Simulation summary

formula, symmetry, functional, ΔH_f [eV atom⁻¹], experiment
Pb₃P₂O₈, "P3, trigonal", r2SCANh, -2.1, Pb3P2O8 (C2/c): formation enthalpy = -2594 kJ/mol (298.15 K)